Compound & Case & Theory & Remark & Segregation energy from a substitutional site in bulk Cu (negative if bound) [eV] \\
\hline
fcc Cu Σ3(112)[1-10] symmetrical tilt grain boundary with Bi solute & replacing Cu at the grain-boundary plane, solute density 1/0.63 nm⁻² & r2SCAN & this method missed its lab check & -0.55 \\